First-principles data

crystal	system	functional	remark	quadrupole coupling C_Q of ⁷¹Ga [MHz]
amorphous InGaZnO4 of low density (4.75 g/cm³)	Ga atom (bonded to 4 O; 3.70 Å from the defect) at an O vacancy (charge +2; the missing O was bonded to 1 In and 2 Zn; nearest metals In at 2.3 Å, Zn at 2.5 Å, Zn at 2.8 Å, Ga at 3.2 Å and Ga at 3.4 Å)	LAK on r²SCAN geometries	such values missed their lab check; a learned potential made the glass; the sign means little, as η is near 1	13.6